1. amorphous SiO2 with 4.1×10¹⁴ OH/cm², reaction OH* + phenol → OPh* + H2O, 1.45 nm² cell, gas at 10 Pa: transition-state theory on HSE06-D3(BJ)//r2SCAN+rVV10 (remark: r2SCAN+rVV10 missed its lab check on sticking probabilities; one patch of a glass that a learned potential made; the adsorbed and transition states count from slightly different forms of the surface; the slab has a lower form) k_B T² d ln k/dT for the reaction from the adsorbed state at 250 °C 1.47 eV, log10 k_fwd (k_fwd in s⁻¹, adsorbed reactant) at 250 °C -1.0